Calculated properties

When the reaction Ru(acac)2(CO)2 → C12H13O6Ru* + H* (by C-H scission; Ru(acac)2(CO)2 = bis(acetylacetonato)dicarbonylruthenium) on Mo (110), bare (surface cell area 1.54 nm²) is calculated with optB88-vdW//r2SCAN+rVV10 (remark: r2SCAN+rVV10 missed its lab check on barriers; a lower path may exist), the transition-state energy relative to the separated reactants is -4.17 eV.
We ran r2SCAN+rVV10 on the reaction Ru(EtCp)2 → C14H17Ru* + H* (by C-H scission; Ru(EtCp)2 = bis(ethylcyclopentadienyl)ruthenium) at a full inhibitor layer of butyl(dimethylamino)dimethylsilane (bound by SiMe2(nBu)(NMe2) → SiC8H20N* + ½ H2; 1.3 per nm²) on bare Cu(111) (1.48 nm² cell) (remark: not checked against measurements; an unconfirmed saddle) and found that its transition-state energy relative to the separated reactants is 1.03 eV, its activation energy from the adsorbed state is 1.92 eV and its increase in TS energy caused by the inhibitor, relative to the uninhibited surface, each at its best site is 1.07 eV.
When the reaction Mo(C6H6)2 → C12H11Mo* + H* (by C-H scission) at a full inhibitor layer of butanethiol (bound by BuSH → C4H9S* + ½ H2; 6.1 per nm²) on W (110), bare (surface cell area 1.48 nm²) is calculated with rev-vdW-DF2//r2SCAN+rVV10 (remark: not checked against measurements; a structure isn't fully relaxed; from a constrained structure, not a true saddle; the inhibitors move aside, over an unknown barrier), the transition-state energy relative to the separated reactants is 6.43 eV and the increase in TS energy caused by the inhibitor, relative to the uninhibited surface, each at its best site is 9.63 eV.
When the reaction Hf(NMe2)4 → C8H23HfN4* + H* (by C-H scission; Hf(NMe2)4 = tetrakis(dimethylamido)hafnium) at a full inhibitor layer of aniline (bound by aniline → C6H6N* + H*; 3.6 per nm²) on clean CoSi₂(111) terminated by a Si-Co-Si trilayer (surface cell area 1.10 nm²) is calculated with rev-vdW-DF2//r2SCAN+rVV10 (remark: not checked against measurements; from a constrained structure, not a true saddle), the transition-state energy relative to the separated reactants is 3.33 eV, the activation energy from the adsorbed state is 3.98 eV and the increase in TS energy caused by the inhibitor, relative to the uninhibited surface, each at its best site is 5.25 eV.
When the reaction [C5H7O2]* + Mo(NMe2)4 → NMe2* + [C5H7O2]Mo(NMe2)3* (Mo(NMe2)4 = tetrakis(dimethylamido)molybdenum) at a full inhibitor layer of acetylacetone (enol) (bound by Hacac + OH* → C5H7O2* + H2O; 3.6 per nm²) on a-Al₂O₃ (7.2 OH/nm²) (surface cell area 1.11 nm²) is calculated with optB88-vdW//r2SCAN+rVV10 (remark: not checked against measurements; from a constrained structure, not a true saddle; one patch of a glass that a learned potential made; the slab has a lower form; the top may be a constrained point on the way into the layer), the transition-state energy relative to the separated reactants is 1.70 eV.
When the reaction Ru(tmm)(CO)3 → Ru(tmm)(CO)2* + CO (Ru(tmm)(CO)3 = tricarbonyl(trimethylenemethane)ruthenium) at a full inhibitor layer of aniline (bound by aniline + OH* → C6H6N* + H2O; 3.3 per nm²), less one molecule per cell, on hydroxylated hexagonal La2O3(0001), with 10.0 OH per nm² (1.20 nm² cell) is calculated with ωB97M-V//r2SCAN+rVV10 (remark: not checked against measurements; the slab has a lower form; the surface has many forms, and lower ones may exist), the transition-state energy relative to the separated reactants is 0.81 eV, the activation energy from the adsorbed state is 1.73 eV, the increase in TS energy caused by the inhibitor, relative to the uninhibited surface, each at its best site is 0.02 eV, the adsorbed-product state energy with respect to the isolated reactants is 0.70 eV and the overall energy change of reaction from isolated reactants to isolated products is 0.74 eV.
We ran r2SCAN+rVV10 on the reaction Ru(C6H6)(chd) → C12H13Ru* + H* (by C-H scission; Ru(C6H6)(chd) = (benzene)(1,3-cyclohexadiene)ruthenium) on bare C54-TiSi2(001) (1.57 nm² cell) (remark: this method missed its lab check on barriers; a higher saddle may lie on the way; the slab has a lower form) and found that its transition-state energy relative to the separated reactants is -2.54 eV.
We ran r2SCAN+rVV10 on the reaction Rh(acac)3 → Rh(acac)2* + acac* (Rh(acac)3 = tris(acetylacetonato)rhodium) on bare TiN(100) slab (surface cell area 1.78 nm²) (remark: this method missed its lab check on barriers; a higher saddle may lie on the way) and found that its transition-state energy relative to the separated reactants is -3.74 eV.
When the reaction Ru(tmm)(CO)3 → Ru(tmm)(CO)2* + CO (Ru(tmm)(CO)3 = tricarbonyl(trimethylenemethane)ruthenium) at a full inhibitor layer of (dimethylamino)trimethylsilane (bound by SiMe3(NMe2) + H* → SiC3H9* + C2H7N; 2.8 per nm²), less one molecule per cell, on ZnO(0001) (wurtzite, hydroxylated, bridging OH 5.6/nm²) (surface cell area 1.44 nm²) is calculated with r2SCAN+rVV10 (remark: not checked against measurements; from a constrained structure, not a true saddle; the polar slab has an unscreened field), the transition-state energy relative to the separated reactants is 0.87 eV, the activation energy from the adsorbed state is 1.73 eV and the increase in TS energy caused by the inhibitor, relative to the uninhibited surface, each at its best site is 0.35 eV.
We ran rev-vdW-DF2//r2SCAN+rVV10 on the reaction [C11H26NSi]* + HfCp(NMe2)3 → NMe2* + [C11H26NSi]Hf(C5H5)(NMe2)2* (HfCp(NMe2)3 = (cyclopentadienyl)tris(dimethylamido)hafnium) at a full inhibitor layer of (dimethylamino)dimethyl(octyl)silane (bound by SiMe2(nOct)(NMe2) → SiC12H28N* + ½ H2; 1.9 per nm²), less one molecule per cell, on Ru (0001), bare (surface cell area 1.57 nm²) (remark: not checked against measurements; from a constrained structure, not a true saddle; the reference layer relaxed to a lower form) and found that its transition-state energy relative to the separated reactants is 2.19 eV and its activation energy from the adsorbed state is 3.31 eV.
When the reaction N-H* + HfCl4 → N-HfCl3* + HCl at a full inhibitor layer of butanethiol (bound by BuSH + NH2* → C4H9S* + NH3; 3.4 per nm²), less one molecule per cell, on (NH₂ + H)/Si(100)-(2×1) (1 NH₂ and 1 H per dimer, all NH₂ on the same side of the row) (surface cell area 1.18 nm²) is calculated with ωB97M-V//r2SCAN+rVV10 (remark: not checked against measurements; from a constrained structure, not a true saddle), the transition-state energy relative to the separated reactants is 0.03 eV, the activation energy from the adsorbed state is 1.67 eV and the increase in TS energy caused by the inhibitor, relative to the uninhibited surface, each at its best site is 0.55 eV.
When the reaction MoCl5 → MoCl4* + Cl* at a full inhibitor layer of (dimethylamino)trimethylsilane (bound by SiMe3(NMe2) → SiC5H14N* + ½ H2; 2.0 per nm²), less one molecule per cell, on bare Rh(111) (0.99 nm² cell) is calculated with optB88-vdW//r2SCAN+rVV10 (remark: not checked against measurements; its electronic state is in doubt; r2SCAN+rVV10's magnetism here may be an artefact), the transition-state energy relative to the separated reactants is -3.76 eV, the activation energy from the adsorbed state is 0.02 eV, the increase in TS energy caused by the inhibitor, relative to the uninhibited surface, each at its best site is 0.33 eV and the adsorbed-product state energy with respect to the isolated reactants is -4.69 eV.
When the reaction CCTBA → Co2(CO)5(C6H10)* + CO (CCTBA = dicobalt hexacarbonyl tert-butylacetylene) at a full inhibitor layer of (dimethylamino)trimethylsilane (bound by SiMe3(NMe2) + H* → SiC3H9* + C2H7N; 0.7 per nm²) on methylated amorphous SiO₂ with 2.8 × 10¹⁴ Si-CH₃/cm² and 1.4 × 10¹⁴ OH/cm² (SiOCH model) (surface cell area 1.45 nm²) is calculated with ωB97M-V//r2SCAN+rVV10 (remark: not checked against measurements; its electronic state is in doubt; one patch of a glass that a learned potential made; the slab may have a lower form), the transition-state energy relative to the separated reactants is 1.16 eV, the activation energy from the adsorbed state is 2.06 eV, the increase in TS energy caused by the inhibitor, relative to the uninhibited surface, each at its best site is 0.72 eV, the adsorbed-product state energy with respect to the isolated reactants is 0.28 eV and the overall energy change of reaction from isolated reactants to isolated products is 0.54 eV.
When the reaction Hf(NMe2)4 → Hf(NMe2)3* + NMe2* (Hf(NMe2)4 = tetrakis(dimethylamido)hafnium) at a full inhibitor layer of 3-hexyne (bound by hexyne → C6H9* + ½ H2; 3.2 per nm²), less one molecule per cell, on bare TaN(100), cubic phase, distorted (surface cell area 1.54 nm²) is calculated with optB88-vdW//r2SCAN+rVV10 (remark: not checked against measurements; from a constrained structure, not a true saddle; its electronic state is in doubt; the ideal slab's distortion is peculiar to this cell), the transition-state energy relative to the separated reactants is 0.31 eV, the activation energy from the adsorbed state is 1.54 eV and the increase in TS energy caused by the inhibitor, relative to the uninhibited surface, each at its best site is 3.15 eV.
When the reaction O-[C3H9Si]* + GaMe3 → O-GaMe2* + [C3H9Si]Me (GaMe3 = trimethylgallium) at a full inhibitor layer of (dimethylamino)trimethylsilane (bound by SiMe3(NMe2) + H* → SiC3H9* + C2H7N; 2.5 per nm²) on amorphous HfO2 with 6.7 OH per nm² (1.19 nm² cell) is calculated with ωB97M-V//r2SCAN+rVV10 (remark: not checked against measurements; one patch of a glass that a learned potential made), the transition-state energy relative to the separated reactants is 1.66 eV, the activation energy from the adsorbed state is 2.57 eV, the adsorbed-product state energy with respect to the isolated reactants is -0.31 eV and the overall energy change of reaction from isolated reactants to isolated products is 0.23 eV.
We ran optB88-vdW//r2SCAN+rVV10 on the reaction C4H9S* + H2 → BuSH + H* at a full inhibitor layer of butanethiol (bound by BuSH + OH* → C4H9S* + H2O; 5.7 per nm²) on model of the native oxide film on cobalt, wurtzite CoO(0001) with bridging OH at a surface density of 5.7 nm⁻² (surface cell area 1.40 nm²) (remark: r2SCAN+rVV10 missed its lab check on layers' densities and losses; a higher saddle may lie on the way; an unconfirmed saddle; the reference surface relaxed to a lower form; the surface rearranged as it relaxed; this method nearly closes the oxide's gap) and found that its transition-state energy relative to the separated reactants is 1.04 eV.
We ran RPBE//r2SCAN+rVV10 on the reaction MoF6 → MoF5* + F* on bare NiAl(110) slab (surface cell area 0.92 nm²) (remark: r2SCAN+rVV10 missed its lab check on barriers; a higher saddle may lie on the way; a lower path may exist; other bonds change too) and found that its transition-state energy relative to the separated reactants is -1.18 eV.
When the reaction Ru(EtCp)2 → Ru(EtCp)* + EtCp* (opening one of the surface's Si-N bonds; Ru(EtCp)2 = bis(ethylcyclopentadienyl)ruthenium) on Si₃N₄ (amorphous, 4.3 F and 4.3 NH per nm² of surface) (surface cell area 1.16 nm²) is calculated with HSE06-D3(BJ)//r2SCAN+rVV10 (remark: r2SCAN+rVV10 missed its lab check on barriers; its edge-sharing tetrahedra may be unusually reactive; one patch of a glass that a learned potential made; the slab has a lower form), the transition-state energy relative to the separated reactants is 2.00 eV.
When the reaction HfCp(OMe)3 → Hf(OMe)3* + C5H5* (HfCp(OMe)3 = (cyclopentadienyl)trimethoxohafnium) on disordered RuO2 layer on Ru(0001), with 3.8 OH per nm² (a model of ruthenium's native oxide) (1.57 nm² cell) is calculated with r2SCAN+rVV10 (remark: this method missed its lab check on barriers; a lower path may exist; one patch of a glass that a learned potential made), the transition-state energy relative to the separated reactants is -1.03 eV.
We ran rev-vdW-DF2//r2SCAN+rVV10 on the reaction Co(C5H5)* + H2 → CoH(C5H5)* + H* (with that H on an atom that held the fragment) on Cu2O(100) with 5.6 bridging OH per nm² (a model of copper's native oxide), carrying the product of O-H* + CoCp2 → O-Co(C5H5)* + CpH (surface cell area 1.43 nm²) (remark: not checked against measurements; a spin crossing wasn't calculated; the precursor's own reaction is doubtful) and found that its transition-state energy relative to the separated reactants is 0.38 eV.
When the reaction Ru(tmm)(CO)3 → C7H5O3Ru* + H* (by C-H scission; Ru(tmm)(CO)3 = tricarbonyl(trimethylenemethane)ruthenium) on bare Ta(110) (1.23 nm² cell) is calculated with optB88-vdW//r2SCAN+rVV10 (remark: r2SCAN+rVV10 missed its lab check on barriers), the transition-state energy relative to the separated reactants is -6.08 eV.
We ran RPBE//r2SCAN+rVV10 on the reaction HfCp(NMe2)3 → C11H22HfN3* + H* (by C-H scission; HfCp(NMe2)3 = (cyclopentadienyl)tris(dimethylamido)hafnium) on Ir (111), bare (surface cell area 1.02 nm²) (remark: r2SCAN+rVV10 missed its lab check on barriers; crowded by its periodic images) and found that its transition-state energy relative to the separated reactants is 1.25 eV.